{"compound": "wurtzite cadmium selenide", "space_group": "P6₃mc, No. 186", "system": "(101̄0) surface, 3.8 Å slab", "method": "HSE06@PBE", "calculated band-gap energy [eV]": 2.47, "lab value": "bulk CdSe (P63mc): band gap = 1.75 eV (298 K)"}
{"compound": "TaNbO5", "space_group": "Pm", "system": "P substituting for O (site 5 of 5), 1 in 20", "method": "HSE06@PBE", "calculated widest DOS gap near the Fermi level EF [eV]": 1.855, "calculated energy gap between occupied and unoccupied states [eV]": 1.855, "total magnetic moment per cell [Bohr magnetons]": 1, "max. atomic spin moment ms [Bohr magnetons]": 0.291}
{"compound": "potassium chloride (KCl)", "system": "slab model of the (110) surface, slab thickness of about 11 Å", "method": "PBE0@PBE", "calculated band-gap energy [eV]": 6.30}
{"compound": "GeSb₂S₂Te₂", "space_group": "R3m, No. 160", "system": "atomically thin sheet, 2 ML", "method": "r2SCAN+rVV10", "remark": "doubtful", "valence band maximum below the vacuum level [eV]": 6.28}